crystal, system, method, d_avg of the bonds involved in the stretching mode [Å], bond-parallel Cartesian force constant k_∥ between the two bonded atoms [eV/Å²], relative weight of the specified vibration in the band [%]
α-cristobalite SiO₂(101) surface with 4.9 single silanol groups per nm², "band of the Si-O stretch of OH bonded to Si (mixed with the motion of the slab's own bonds; bend of OH bonded to Si; 2 modes per cell) at the reacting site before the step O-SiMe3* + InMe3 → O-InMe2* + SiMe4 (earlier: SiMe3(NMe2) binds at O-H and loses NMe2 as HNMe2), computational cell 1.6 nm² in area", r2SCAN+rVV10, 1.624, 27.3, 58